Simulation summary

## Ca8HgZnFe6Si16O48 [C2], carriers: electrons
HSE06 results
remark: without spin-orbit coupling
smallest principal electron effective mass (HSE06): 0.80 m_e
m_e* (HSE06, heaviest direction): 0.85 m_e
assured conduction-band density of states effective mass at the HSE06 level: 0.74 m_e
n-type Fermi surface complexity factor N_v*K* from HSE06: 0.8
assured N_v*K* for electrons (HSE06): 0.8
minimum vertical separation between the two lowest conduction bands near the CBM (HSE06): 0.89 eV

## Rh5Pt4 [I4/mmm]
r2SCAN results
elastic shear modulus: 122 GPa
elastic modulus (E): 319 GPa

## Ca2NiWO6 [P21/c], (010) surface
r²SCAN+U results
surface energy γ: 1.17 J m⁻²

## Sr2F5 [R-3m], (02-21) surface
r²SCAN+rVV10 results
surface energy γ: 0.44 J m⁻²